DFT results

## Si0.5Ge0.5(100), with OH on each dimer's Si and H on its Ge, on alternate sides of the row versus amorphous Si3N4 with 4.3 NH2 and 4.3 NH per nm², initial uptake of MoF6 with no inhibitor, precursor at 10 Pa
transition-state theory on optB88-vdW//r²SCAN+rVV10 (no better than guessing on published processes) results
remark: r2SCAN+rVV10 missed its lab check on sticking probabilities; first steps on ideal surfaces, not a film's selectivity; one patch of a glass that a learned potential made; the slab has a lower form; this approach missed its lab check on selectivity
log10 of the uptake rate on hydroxylated SiGe over that on Si3N4 at 250 °C: 0.3
log10 of the uptake rate on hydroxylated SiGe over that on Si3N4 at 400 °C: 0.9